DFT results

1. the reaction Mo(CH3C(CH2)(CH3)N)((CH3)3CN)(N(CH3)2)2* → Mo((CH3)3CN)(N(CH3)2)2* + CH3C(CH2)(CH3)N* on Mo/Si-terminated tetragonal MoSi2(110): RPBE//rev-vdW-DF2 (remark: the barrier may be too low, as DFT didn't follow the whole path) forward activation barrier from the adsorbed reactant 0.13 eV
2. AlClI3(ads) → AlI3(ads) + Cl(ads) on Al/Cu-terminated θ-CuAl2(101): r²SCAN+rVV10//rev-vdW-DF2 (remark: the same calculation in rev-vdW-DF2 missed its lab check; the path may rise further; only an estimate, as no saddle converged; further bonds break past the saddle) forward activation barrier from the adsorbed reactant 0.18 eV
3. CH3* → CH2* + H* on CH3-precovered Mo(321) (7.2 CH3/nm²), 1.11 nm² of surface per periodic cell: rev-vdW-DF2 (remark: this method missed its lab check on clean surfaces' barriers; the search may have missed a lower arrangement of the layer) forward activation barrier from the adsorbed reactant 0.44 eV, transition-state energy relative to the separately adsorbed products 0.96 eV, ΔETS relative to the clean surface (gas-phase reference for both) 0.21 eV
4. surface reaction Rh(hfac)(CO)2* -> Rh(CF3C(O)CC(CF3)O)(CO)2* + H* over the (211) facet of Rh precovered with 5.6 CO per nm², 1.78 nm² cell, hfac: hexafluoroacetylacetonate: rev-vdW-DF2 (remark: this method missed its lab check on clean surfaces' barriers) forward activation barrier from the adsorbed reactant 0.98 eV, Ea,app (from the gas-phase reactant) -1.50 eV
5. reaction Ru(dmbd)(CO)3* → Ru(CO)3* + dmbd* on Al-terminated RuAl(100) precovered with 1.9 CH3CH(CH2)CH3 per nm², 1.61 nm² cell, dmbd: 2,3-dimethylbutadiene: rev-vdW-DF2 (remark: this method missed its lab check on clean surfaces' barriers; DFT didn't follow the whole path) forward activation barrier from the adsorbed reactant 0.43 eV
6. the reaction Ir(acac)3* → Ir(acac)2* + acac* on Ir(111) precovered with 3.7 CH3 per nm², 1.61 nm² cell, acac: acetylacetonate: rev-vdW-DF2 (remark: this method missed its lab check on clean surfaces' barriers; DFT didn't follow the whole path) forward activation barrier from the adsorbed reactant 1.44 eV
7. the reaction HCOOH* → COOH* + H* on Ru(0001) precovered with 0.6 cymene per nm², 1.59 nm² cell, cymene: p-cymene: r²SCAN+rVV10//rev-vdW-DF2 (remark: the same calculation in rev-vdW-DF2 missed its lab check on clean surfaces' barriers) forward activation barrier from the adsorbed reactant 0.12 eV, transition-state energy relative to the separately adsorbed products 1.09 eV
8. reaction Ni(CH2CHCH2)(Cp)* → Ni(CH2CHCH2)* + (Cp)* on Al/Ni-terminated NiAl(110) precovered with 4.3 C2H5 per nm², 0.94 nm² of surface per periodic cell: r²SCAN+rVV10//rev-vdW-DF2 (remark: the same calculation in rev-vdW-DF2 missed its lab check on clean surfaces' barriers; the layer rearranges into a higher form than its reference, and a lower one may exist; a lower path, on which other bonds change too, may exist; a lower path may have been missed; only an estimate, as no saddle converged) forward activation barrier from the adsorbed reactant 2.21 eV, Ea,app (from the gas-phase reactant) 1.55 eV
9. reaction RuCl* → Ru* + Cl* on Ru/Si-terminated CsCl-type RuSi(110) precovered with 14.4 Si per nm², 0.97 nm² of surface per periodic cell: rev-vdW-DF2 (remark: this method missed its lab check on clean surfaces' barriers; an adsorbed state may be short-lived; the surface itself rearranges) forward activation barrier from the adsorbed reactant 0.05 eV
10. the reaction CH3NCH2* → CH2NCH2* + H* on Al-terminated Ni2Al3(10-11): optB88-vdW//rev-vdW-DF2 (remark: the same calculation in rev-vdW-DF2 missed its lab check) forward activation barrier from the adsorbed reactant 0.75 eV, Ea,app (from the gas-phase reactant) -1.84 eV
11. elementary step Si2Cl6* → SiCl2SiCl3* + Cl* on the Si termination of NbSi2(10-12) at 13.7 nm⁻² F precoverage, 1.53 nm² of surface per periodic cell: RPBE//rev-vdW-DF2 (remark: the surface itself rearranges; may include a further rebuilding of the surface; the reactant is unbound in this method, so this means little) forward activation barrier from the adsorbed reactant 2.62 eV
12. dissociation of adsorbed CH2C(C)CH2 into CH2C(C)CH* and H* on Al-terminated ZrAl3(110) (D0₂₃ structure): rev-vdW-DF2 (remark: this method missed its lab check) forward activation barrier from the adsorbed reactant 1.31 eV